{"formula": "Ti at the Σ9 (114)[1-10] symmetric tilt grain boundary in bcc Mo", "case": "substituting for Mo, 4.75 solute atoms per nm²", "xc": "r²SCAN + Landauer transport", "remark": "this method missed its lab check on pure metals' clean boundaries; may not be converged", "specific resistance added to the clean boundary's [fΩ m²]": 0.037, "specific resistance [fΩ m²]": 0.927, "mean electron reflection probability [%]": 53.3, "Landauer conductance per area [×10¹⁵ S/m²]": 0.5744}